Calculated properties

amorphous In-Ga oxide (In:Ga = 1:5), Ga atom (bonded to 5 O; 3.75 Å from the defect) at interstitial H (charge -1; as a hydroxyl; nearest metals Ga at 2.2 Å, Ga at 2.4 Å, In at 2.7 Å, In at 3.0 Å and Ga at 3.2 Å) by r2SCAN (remark: not checked against measurements; a learned potential made the glass; metals trap two of the electrons, and in HSE06 such forms are almost never as stable as charge +1; includes a lasting rearrangement of the glass; without the cell's charged background, about 0.2 eV higher per unit of positive charge; with the core hole its sign may differ) → initial-state Ga 1s binding energy relative to the average for gallium in the defect-free film -0.12 eV, initial-state Ga 1s core-level binding energy shift relative to the same atom in the defect-free structure 0.12 eV
amorphous Ga-Zn oxide (Ga:Zn = 5:1), Ga atom (bonded to 4 O; 3.82 Å from the defect) at an O vacancy holding two H (charge 0; as two H on metals; the missing O was bonded to 3 Ga; nearest metals Ga at 1.7 Å, Ga at 1.9 Å, Ga at 2.3 Å, Ga at 3.3 Å and Ga at 3.4 Å) by r2SCAN (remark: not checked against measurements; a learned potential made the glass; with the core hole its sign may differ) → initial-state Ga 1s binding energy relative to the average for gallium in the defect-free film 0.26 eV, initial-state Ga 1s core-level binding energy shift relative to the same atom in the defect-free structure -0.01 eV
amorphous gallium zinc oxide with an atomic Ga:Zn ratio of 2:1, Ga atom (bonded to 4 O; 2.91 Å from the defect) at interstitial H (charge -1; as a hydroxyl; nearest metals Ga at 2.3 Å, Zn at 2.5 Å, Ga at 2.7 Å, Zn at 2.8 Å and Ga at 2.9 Å) by r2SCAN (remark: not checked against measurements; a learned potential made the glass; metals trap two of the electrons; without the cell's charged background, about 0.2 eV higher per unit of positive charge; with the core hole its sign may differ) → initial-state Ga 1s binding energy relative to the average for gallium in the defect-free film 0.03 eV, initial-state Ga 1s core-level binding energy shift relative to the same atom in the defect-free structure 0.17 eV
a-Ga₂O₃, Ga atom (with a share of the trapped electrons; neighbours O at 1.92, 1.97 and 2.11 Å; nearest metal Ga at 2.85 Å; 3.16 Å from the defect) at interstitial H (charge -1; as a hydroxyl; nearest metals Ga at 2.5 Å, Ga at 2.5 Å, Ga at 2.7 Å, Ga at 3.2 Å and Ga at 3.2 Å) by r2SCAN (remark: not checked against measurements; a learned potential made the glass; metals trap two of the electrons; without the cell's charged background, about 0.2 eV higher per unit of positive charge; with the core hole its sign may differ) → initial-state Ga 1s binding energy relative to the average for gallium in the defect-free film -0.61 eV, initial-state Ga 1s core-level binding energy shift relative to the same atom in the defect-free structure -1.04 eV
amorphous In-Ga oxide (In:Ga = 1:1), Ga atom (bonded to 4 O; 3.76 Å from the defect) at interstitial H (charge -1; as a hydroxyl; nearest metals Ga at 2.3 Å, In at 2.6 Å, In at 2.7 Å, Ga at 2.7 Å and Ga at 2.7 Å) by r2SCAN (remark: not checked against measurements; a learned potential made the glass; metals trap two of the electrons, and in HSE06 such forms are almost never as stable as charge +1; includes a lasting rearrangement of the glass; without the cell's charged background, about 0.2 eV higher per unit of positive charge; with the core hole its sign may differ) → initial-state Ga 1s binding energy relative to the average for gallium in the defect-free film 0.06 eV, initial-state Ga 1s core-level binding energy shift relative to the same atom in the defect-free structure 0.04 eV
a-InGaZnO (In:Ga:Zn = 1:4:1), Ga atom (bonded to 4 O; 3.08 Å from the defect) at interstitial H (charge -1; as H on metal; nearest metals Zn at 1.7 Å, Zn at 1.7 Å, Ga at 2.6 Å, Ga at 3.1 Å and In at 3.3 Å) by r2SCAN (remark: not checked against measurements; a learned potential made the glass; usually not the lowest form at this charge; without the cell's charged background, about 0.2 eV higher per unit of positive charge; with the core hole its sign may differ) → initial-state Ga 1s binding energy relative to the average for gallium in the defect-free film -0.50 eV, initial-state Ga 1s core-level binding energy shift relative to the same atom in the defect-free structure -0.05 eV